Simulation summary

| compound | symmetry | system | method | off-centre displacement of the Al atom at charge 0 [Å] |
|---|---|---|---|---|
| B-tantalum(V) oxide | C2/c, No. 15 | Al_Ta | DD-RSH-CAM | 0.29 |